* C14H18MgO (space group C2/c): r2SCAN+rVV10 energy above hull 232 meV/atom, cohesive energy 4.66 eV/atom, density 1.32 g/cm³
* Bi2AuPd6 (space group C2/m): r²SCAN electrons per atom (filled shells, Bi 6p) 3.0, band centre from the Fermi level (filled shells, Bi 6p) -4.21 eV
* silver(I) chromate (space group Pnma): r²SCAN mean electron effective mass 5.40 m_e
* NaTlBr2 (space group R-3m): r2SCAN+rVV10 nearest neighbours (Na–Br) 2.98 Å, nearest neighbours (Tl–Br) 3.29 Å
* CeLiFr2I6 (space group Fm-3m): r2SCAN+U volume 45.8 Å³/atom
* monoclinic K2TeBr6 (space group P21/c): r2SCAN+rVV10 formation energy -1.16 eV/atom
* CuSrBaGeSi2 (space group Fmmm): r²SCAN states at the Fermi level 0.16 per eV per atom
* Na2BiAsTe4 (space group P2/m): r2SCAN+rVV10 electrons per atom (filled shells, Bi 6s) 2.0, band centre from the valence band top (filled shells, Bi 6s) -10.30 eV, electrons per atom (filled shells, Bi 6p) 2.5, band centre from the valence band top (filled shells, Bi 6p) -3.48 eV, electrons per atom (filled shells, As 4s) 2.0, band centre from the valence band top (filled shells, As 4s) -10.20 eV
* MoBaKF6 (space group P-31c): r2SCAN+U shifted to the HSE06 gap onset of direct absorption at 1 per μm 6.09 eV, calculated onset above band gap 1.96 eV, onset of direct absorption at 10 per μm 8.08 eV, direct absorption at 589 nm 0.00 per μm, efficiency of an ideal solar cell 0.5 μm thick by direct absorption 0.0 %
* NbHf3C4 (space group R-3m): r²SCAN mean Bader charge (Hf) 2.06 e, mean Bader charge (Nb) 1.88 e, mean Bader charge (C) -2.01 e
* La2Pd8P (space group Amm2): r²SCAN nearest neighbours (Pd–P) 2.27 Å, nearest neighbours (Pd–Pd) 2.68 Å, nearest neighbours (La–Pd) 2.98 Å
* AlMgSrBa (space group F-43m): r²SCAN interband ε2 (3 eV) 4.3, interband ε2 (5 eV) 2.4
* MgSc2N (space group P6_3/mmc): r²SCAN bulk modulus 79 GPa
* AuTlI3 (space group C2/m): r2SCAN+rVV10 shifted to the HSE06 gap refractive index at long wavelengths 3.13, electronic permittivity 9.77, refractive index at 589 nm 2.15, birefringence at long wavelengths 1.143, birefringence at 589 nm 0.498, onset of direct absorption at 1 per μm 1.00 eV
* AgSbCl6 (space group C2/m): r2SCAN+rVV10 electron mass within layers 1.6 m_e, electron density of states mass 3.5 m_e, effective density of conduction states at 300 K 1.7e+20 per cm³, distance to the next conduction band 2.97 eV, hole mass 1.6 m_e, hole mass within layers 1.2 m_e
* Ti2PdAuAl2 (space group P-6m2): r²SCAN mean Bader basin volume (Ti) 11.2 Å³, mean Bader basin volume (Pd) 26.0 Å³, mean Bader basin volume (Au) 29.2 Å³, mean Bader basin volume (Al) 9.0 Å³
* Ca3Mg2Zn7 (space group R-3m): r²SCAN shear modulus 32.8 GPa, Young's modulus 81.4 GPa, Poisson ratio 0.24, density 4.40 g/cm³, hydrostatic bulk modulus 52.4 GPa, universal anisotropy index 0.16
* Ag6Te2Se (space group C2/c): r2SCAN+rVV10 nearest neighbours (Ag–Se) 2.61 Å, nearest neighbours (Ag–Te) 2.77 Å, nearest neighbours (Ag–Ag) 2.79 Å
* Dy2EuS4 (space group Pnma): r²SCAN largest spin moment within a sphere without the 4f moments of Dy 6.84 μB, best other order less best altermagnet -0.4 meV per magnetic atom
* Ra2YbTaO6 (space group Fm-3m): r²SCAN site moments (Yb) 0.93 μB
* In2Rh3La5 (space group I2_13): r²SCAN colour CIELAB (L*) 75, colour CIELAB (a*) -2, colour CIELAB (b*) -3, colour CIELAB (C*) 3
* Li4FePtO6 (space group C2): r2SCAN+U sizes of spin moments (with spin-orbit coupling, Fe) 3.80 μB, sizes of spin moments (with spin-orbit coupling, Pt) 0.15 μB, net spin moment (with spin-orbit coupling) 4.11 μB per formula unit
* Zn2Cu3Y (space group Cmmm): r²SCAN states at the Fermi level 0.53 per eV per atom
* ZrZn2F8 (space group C2/m): r²SCAN mean electron effective mass 0.95 m_e